Computed values

When an Ag-on-Cu substitution in Cu₂CdGeSe₂Te₂ (Fmm2) (25% Ag) is calculated with HSE06 hybrid DFT, the electronic DOS in a window of about ±0.4 eV centered on the Fermi energy is 0.016 states/eV per atom. We ran GGA-PBEsol on a B-on-C substitution (next to 3 Si and 1 Ti) in NbTi₂SiC₄ (P3m1) (1 in 16) and found that its electronic DOS in a window of about ±0.4 eV centered on the Fermi energy is 0.320 states/eV per atom. When a Mg-on-Mn substitution in TiMn₂ (Fd3̄m) (1 in 16) is calculated with GGA-PBEsol, the electronic DOS in a window of about ±0.4 eV centered on the Fermi energy is 1.201 states/eV per atom, the spin polarisation of the electronic states near the Fermi level is 7.71 %, the net magnetic moment of the simulation cell (spin only) is 3.418 μ_B and the largest local magnetic moment (spin contribution) is 0.360 μ_B. When the neutral Sn self-interstitial in Ba₃Zn₂Sn₂ (C2/m) (28-atom cell) is calculated with GGA-PBEsol, the electronic DOS in a window of about ±0.4 eV centered on the Fermi energy is 0.633 states/eV per atom.